HfO2 [No. 29], pair made of a Ta-on-Hf substitution and a H interstitial defect (Ta(Hf)–H(i)), charge -3, spin 1/2, about C1 symmetry, nucleus: Hf with 7 O at 2.06 to 2.19 Å, 3.48 Å from the atom with the most spin by PBEsol on HSE06 geometries (remark: the electron may be partly the host's own) → Voronoi spin population of the atom 0.011 electrons
SiO2(101) (α-cristobalite, single SiOH: 4.9 nm⁻²), V atom (in C3H7O2V; bonded to 2 O, and to 2 O of the surface) of the adsorbed product of the step O-VO(OiPr)2* + H → O-VO(OiPr)* + iPrOH (earlier: VO(OiPr)3 binds at O-H and loses OiPr as iPrOH), adsorption density 0.61 nm⁻² by r2SCAN on r2SCAN+rVV10 geometries (remark: the product may have lower forms) → ground-state Bader charge of V 2.01 e, Bader charge on V in the core-hole state, including the charge of the hole 1.86 e, ground-state local spin moment of V 0.99 Bohr magnetons, m_spin at the V site (core hole present) 1.13 Bohr magnetons, Bader electrons gained by the adsorbate upon core-hole creation (overestimates the charge transfer) 0.42